{"compound": "TiMoCo3Pt3", "space_group": "No. 115", "system": "-1.5% biaxial strain in the (001) plane", "method": "PBEsol", "calculated energy band gap [eV]": 0.00}